Calculated properties

tetragonal SrTiO3 in I4/mcm, W on Ti's site, net spin 0 μB at charge +2 and 1 μB at charge +1 by HISS (remark: depends on the cell's size; may include a distortion of the host itself; such values missed their lab check) → Franck–Condon energy E$_{FC}$ in final charge state +2, from the ground-state geometry of initial charge state +1 1.07 eV, Huang–Rhys S of the final charge state +2 after a vertical transition at the geometry of charge state +1 18, effective harmonic phonon energy of the q = +2 potential energy curve in the +2/+1 configuration coordinate diagram 54 meV, effective harmonic phonon energy of the q = +1 potential energy curve in the +2/+1 configuration coordinate diagram 53 meV, photoluminescence linewidth at 0 K for recombination of a valence-band hole with the defect in charge state +1 0.62 eV